DFT results

Si-Ge bond breaking by OH⁻(aq) in SiGe modeled as a Si(OH)3-GeH3 cluster (3 further explicit waters, etchant at 1 mol/L, associative path) was studied in PBE0-D3(BJ)/SMD//B3LYP-D4 (remark: this method missed its lab check), where its Gibbs free energy of the product complex relative to the separated reactants at 25 °C equals -89.9 kJ mol⁻¹. Mo(C6H6)2 adsorbed on non-crystalline Si3N4 with 4.3 surface NH2 and 4.3 surface NH per square nanometer (1.16 nm² cell) was studied in ωB97M-V//r2SCAN+rVV10 (remark: not checked against measurements; a structure isn't fully relaxed; one patch of a glass that a learned potential made; the slab has a lower form), where its ΔE_ads for the molecularly adsorbed state (negative = stable) equals -0.94 eV. a hole-induced peroxide defect (self-trapped holes, net charge +2) in amorphous In-Ga-Zn oxide of atomic ratio In:Ga:Zn = 10:1:1 (on atoms within a few Å of an O site at the top of the valence band, originally bonded to Zn at 1.99 Å, In at 2.00 Å, In at 2.05 Å) was studied in HISS (remark: a learned potential made the glass; not checked against measurements, and a related check on crystals missed; a single hole may be bound too weakly; one site in one model; includes a lasting rearrangement of the glass; a lower form of another sort isn't counted), where its correlation energy U including structural relaxation equals -0.84 eV. Within HSE06 ΔSCF on r2SCAN+rVV10 geometries, an O atom (in OH; bonded to H, and to C of the surface; donating an H bond to O) of reacted O3 (split into CH3O (with CH3 from the slab, with no bond to the surface) and O2 (on C and Si)) on non-crystalline SiO2 carrying 4.1 Si-CH3 terminations per nm² of surface (coverage 0.69 per nm²) (remark: its lab check passed, but had no case like this; one small patch, and a learned potential made the glass; other products may be lower) is found to have an O 1s core-level binding energy (CLBE, from the surface's pre-adsorption vacuum level, aligned to one measured peak) of 538.22 eV and a ΔBE(O 1s) vs. the substrate peak of 0.94 eV.